Simulation summary

cesium cadmium scandium telluride (CsCd$_3$ScTe$_5$) [R3m] / r2SCAN / net magnetic moment 0.00 μB/atom